First-principles data

* Y3PtIn5 in P31m, Hg substituting for In (9-fold site), 1 in 15: HSE06 substitution energy E_sub -0.10 eV